LiF(100) slab, ligand transfer F* + In(CH3)3 → CH3* + InF(CH3)2, which hands CH3 to a top Li atom (originally bonded to 5 F), surface unit cell of 1.18 nm² by HSE06-D3(BJ)//r2SCAN+rVV10 (remark: not checked against measurements; the ligand ends on another atom) → reaction energy from the separated reactants to the separated products 2.24 eV
reaction PtF₂* + H* → PtF* + HF* on the Pt(111) surface by optB88-vdW//rev-vdW-DF2 (remark: this method puts whole depositions too far uphill) → ΔE_rxn (species adsorbed separately) -0.49 eV
the reaction N2* → 2 N* on Ir(100) by r2SCAN+rVV10//rev-vdW-DF2 (remark: not checked against measurements) → ΔE_rxn (species adsorbed separately) 0.26 eV
NH₂* + O* → NH* + OH* reaction on the θ phase of CuAl₂, (101) surface, Al/Cu-terminated by rev-vdW-DF2 (remark: not checked against measurements) → ΔE_rxn (species adsorbed separately) 0.74 eV
Si(100)-(2×1) surface with every surface dimer terminated by one F per atom, etch step F(g) → F (on the site's own Ge), with the surface's Si-Si and Ge-F parted, and Si-F formed (the first reaction of F• near the Ge-Si back bond of (*Si)GeF3; once the site has reacted with 2 F2; Ge in place of the reacting Si atom), surface unit cell of 1.18 nm² by rev-vdW-DF2//r2SCAN+rVV10 (remark: not checked against measurements) → ΔE_rxn (separated reactants → product) -3.75 eV
CHCHCC* dissociation into CHCC* and CH* on the Si/Ti-terminated Ti₅Si₃(0001) surface by rev-vdW-DF2 (remark: not checked against measurements; the program warned about an electronic state) → ΔE_rxn (species adsorbed separately) -0.74 eV
Al(CH₃O)I(ads) → Al(CH₃O)(ads) + I(ads) on Al-terminated D023-ZrAl₃(110) by r2SCAN+rVV10//rev-vdW-DF2 (remark: this method puts whole depositions too far uphill) → ΔE_rxn (species adsorbed separately) 0.35 eV
a-SiO₂ slab carrying 1.4 free OH per nm² of surface, etch step (*O)2Si(OH)2 + H2O(g) → (*O)Si(OH)3 + *OH (H2O breaking the Si-O back bond, with a neighbouring group of the surface as the proton's relay; once the site has reacted with 1 H2O), at the silicon atom originally bound to oxygen at 1.61, 1.63, 1.63 and 1.64 Å, with the 1.63 Å bond being cleaved, 1.45 nm² slab model by HSE06-D3(BJ)//r2SCAN+rVV10 (remark: not checked against measurements; one patch of a glass that a learned potential made; one site of one small amorphous model; other bonds change too; the surface is metastable, as it has a lower form) → ΔE (separated reactants → product) 0.49 eV
(111) surface of germanium with one F atop every top-layer Ge atom, etch step (*Ge)2GeF2 + Br2(g) → (*Ge)GeBrF2 + *GeBr (Br2 breaking the Ge-Ge back bond; once the site has reacted with 1 F2), surface unit cell of 1.25 nm² by RPBE//r2SCAN+rVV10 (remark: not checked against measurements; an adsorbed atom starts beneath the surface; other bonds change too) → energy change of reaction from isolated reactants to product, best site found -0.07 eV
the reaction NH3* + F* → NH2* + HF* on Ni/Si-terminated NiSi(010) (axes b < a < c) by r2SCAN+rVV10//rev-vdW-DF2 (remark: not checked against measurements) → ΔE_rxn (species adsorbed separately) 1.72 eV
a-Al₂SiO₅, reaction Al-O + HCl → Al-Cl + H-O of one molecule with one Al-O bond, one typical site: 1.81 Å bond, attacked Al with 4 O neighbors, leaving O with 1 Si and 2 Al neighbors, angles to the bond 112° and 122° by r2SCAN+rVV10 (remark: this method missed its lab check on reaction energies; a learned potential made the glass; other bonds change too; the search is unsure in glasses with a metal) → reaction energy relative to the gas-phase molecule and the pristine glass (negative = exothermic) 1.28 eV
reaction SiH3CH3* → CH3* + SiH3* on Co/Si-terminated CoSi(100) precovered with 3.2 Me-amd per nm², 1.56 nm² cell, Me-amd: N,N'-dimethylacetamidinate by optB88-vdW//rev-vdW-DF2 (remark: not checked against measurements; it may split as it lands; the layer has a lower arrangement that the search missed) → ΔE_rxn (species adsorbed separately) -0.11 eV
surface decomposition of CH₂NH* to CHNH* + H* on the Al termination of NiAl(100) by r2SCAN+rVV10//rev-vdW-DF2 (remark: not checked against measurements) → ΔE_rxn (species adsorbed separately) -0.23 eV
(1̄11) surface of monoclinic HfO₂, hydroxylated with 2.3 terminal and 2.3 bridging OH per nm², reaction O-H* + AlBr3 → O-AlBr2* + HBr (first ligand exchange), 1.31 nm² surface cell by RPBE//r2SCAN+rVV10 (remark: not checked against measurements) → E(separated products) − E(separated reactants) at the best site found -1.21 eV
H₂* splitting into 2 H* on Rh(111) precovered with 2.5 Me-amd per nm², 1.57 nm² cell, Me-amd: N,N'-dimethylacetamidinate by optB88-vdW//rev-vdW-DF2 (remark: not checked against measurements; it may split as it lands) → ΔE_rxn (species adsorbed separately) -0.60 eV
a-Si₂N₂O, reaction Si-N + H2S → Si-SH + H-N of one molecule with one Si-N bond, site-averaged over 3 representative bonds by PBE0-D3(BJ) on r2SCAN+rVV10 geometries (remark: the same calculation in r2SCAN+rVV10 missed its lab check on reaction energies; a learned potential made the glass; many such bonds gave no path; at some sites the attacked bond doesn't fully break) → reaction energy relative to the gas-phase molecule and the pristine glass (negative = exothermic) 2.35 eV
β-Si₃N₄(0001) at surface densities of 6.0 Cl nm⁻² and 6.0 NH nm⁻², etch step (*N)2SiCl2 + HF(g) → (*N)SiCl2F + *NH (HF breaking the Si-N back bond; once the site has reacted with 1 HCl; the site also has a dative bond to *NH2), 1.50 nm² supercell by r2SCAN+rVV10 (remark: not checked against measurements; other bonds change too) → net energy change from non-interacting reactants to product at the preferred site among those tested -2.27 eV
surface reaction Hf(NH₂)Cl₂(ads) → Hf(HCl)(NH)Cl(ads) on HfN(100) with Hf/N termination by r2SCAN+rVV10//rev-vdW-DF2 (remark: this method puts whole depositions too far uphill) → ΔE_rxn (species adsorbed separately) 2.33 eV
AlH(CH₃)₂* → AlH(CH₃)* + CH₃* on the (111) face of Al₃Sc, Al/Sc-terminated, with 5.2 I nm⁻² preadsorbed, 1.16 nm² surface supercell by r2SCAN+rVV10//rev-vdW-DF2 (remark: this method puts whole depositions too far uphill; an adsorbed state may be short-lived) → ΔE_rxn (species adsorbed separately) -0.08 eV
fluorinated anatase TiO2(101), with 5.2 terminal F and 5.2 bridging F per nm², etch step *TiF2 + *O + HF(g) + H2O(g) → *TiF2-F + *O-H + H2O(g), where F is shared with Ti (HF splitting its H-F bond over TiF2 and O, with H2O as the proton's relay), surface unit cell of 1.16 nm² by HSE06-D3(BJ)//r2SCAN+rVV10 (remark: not checked against measurements; the product is barely a minimum) → reaction energy before product desorption, relative to the separated reactants 0.06 eV, ΔE_des of the gaseous product 0.69 eV
a-SnO₂, reaction Sn-O + NH3 → Sn-NH2 + H-O of one molecule with one Sn-O bond, attack at the Sn of one SnO5 unit, 2.06 Å bond taken as typical, leaving O shared by 3 Sn at 119° and 131° to this bond by PBE0-D3(BJ) on r2SCAN+rVV10 geometries (remark: the same calculation in r2SCAN+rVV10 missed its lab check on reaction energies; a learned potential made the glass; other bonds change too; the search is unsure in glasses with a metal) → reaction energy relative to the gas-phase molecule and the pristine glass (negative = exothermic) 1.95 eV
the reaction Al(N(CH3)2)2Cl* → Al(N(CH3)2)Cl* + N(CH3)2* on Al/Cu-terminated η2-CuAl(001) (axes b < c < a) by rev-vdW-DF2 (remark: this method puts whole depositions too far uphill) → ΔE_rxn (species adsorbed separately) 0.39 eV
the reaction CH2C(CH)CH2* → CH2C(CH)CH* + H* on Al/Ru-terminated RuAl(110) by rev-vdW-DF2 (remark: not checked against measurements) → ΔE_rxn (species adsorbed separately) 0.08 eV
the reaction Al(iPr-amd)* → Al* + iPr-amd* on Al-terminated Ni2Al3(10-11), iPr-amd: N,N'-diisopropylacetamidinate by rev-vdW-DF2 (remark: this method puts whole depositions too far uphill) → ΔE_rxn (species adsorbed separately) -0.63 eV
a-AlN, reaction Al-N + CH3OH → Al-OCH3 + H-N of one molecule with one Al-N bond, one typical reaction site, bond length 1.89 Å, first shell of the attacked Al: 4 N, of the leaving N: 4 Al at 100°, 121° and 122° to the bond by rev-vdW-DF2 on r2SCAN+rVV10 geometries (remark: the same calculation in r2SCAN+rVV10 missed its lab check on reaction energies; a learned potential made the glass; other bonds change too; the search is unsure in glasses with a metal; the molecule falls apart with no barrier; the attacked bond doesn't fully break) → reaction energy relative to the gas-phase molecule and the pristine glass (negative = exothermic) 5.17 eV
a-La₂Si₂O₇, reaction La-O + HCl → La-Cl + H-O of one molecule with one La-O bond, one typical site: 2.51 Å bond, attacked La with 7 O neighbors, leaving O with 1 Si and 2 La neighbors, angles to the bond 97° and 136° by r2SCAN on r2SCAN+rVV10 geometries (remark: the same calculation in r2SCAN+rVV10 missed its lab check on reaction energies; a learned potential made the glass; other bonds change too; the search is unsure in glasses with a metal; the molecule falls apart with no barrier; the attacked bond doesn't fully break; includes a lasting rearrangement of the glass) → reaction energy relative to the gas-phase molecule and the pristine glass (negative = exothermic) 0.50 eV
hydroxylated h-La₂O₃(0001) with 10.0 OH/nm², reaction O-H* + O-Zr(C5H5)(NMe2)2* → (O)2Zr(C5H5)(NMe2)* + HNMe2 (later ligand exchange; following O-H* + ZrCp(NMe2)3 → O-Zr(C5H5)(NMe2)2* + HNMe2; the grafted Zr is bonded to one O and one OH of the surface), surface cell area 1.20 nm² by ωB97M-V//r2SCAN+rVV10 (remark: not checked against measurements; may be largely strain; other bonds change too) → net reaction energy to the desorbed, separated products 0.59 eV, reaction energy with products still adsorbed -0.18 eV, energy of desorption of the gaseous product 0.77 eV
*SiI₂N(CH₃)₂ decomposition to *N(CH₃)₂ + *SiI₂ over the Si-terminated (021) facet of ZrSi₂ (lattice constants c < a < b) by RPBE//rev-vdW-DF2 (remark: not checked against measurements) → ΔE_rxn (species adsorbed separately) -0.74 eV
reaction Ru(C2H5)Cp(CO)2* → Ru(CH3CH)Cp(CO)2* + H* on Ru(10-11) by optB88-vdW//rev-vdW-DF2 (remark: this method puts whole depositions too far uphill; an adsorbate's ring lies on the surface, and has nearly left its metal) → ΔE_rxn (species adsorbed separately) -1.14 eV
a-Si:H with 10 at.% H (H₁₂Si₁₀₈ model), reaction Si-H + NH3 → Si-NH2 + H2 of one molecule with one Si-H bond, site-averaged over 3 representative bonds by PBE0-D3(BJ) on r2SCAN+rVV10 geometries (remark: the same calculation in r2SCAN+rVV10 missed its lab check on reaction energies; a learned potential made the glass; some cells of the glass have a lower form) → reaction energy E_rxn (w.r.t. the isolated molecule and bare glass, by-product outgassed, negative if downhill) -0.09 eV
the reaction SiH3SiHSiH2* → SiH2SiH* + SiH3* on Co/Si-terminated CoSi2(110) by r2SCAN+rVV10//rev-vdW-DF2 (remark: not checked against measurements) → ΔE_rxn (species adsorbed separately) -1.22 eV
reaction WOF4* + Si* → WOF3* + SiF* on Si-terminated tetragonal WSi2(112) precovered with 12.9 O per nm², 1.24 nm² surface supercell by optB88-vdW//rev-vdW-DF2 (remark: this method puts whole depositions too far uphill; the surface itself rearranges; it may split as it lands; the layer rearranges into a higher form than its reference, and a lower one may exist; may include a further rebuilding of the surface) → ΔE_rxn (species adsorbed separately) 0.02 eV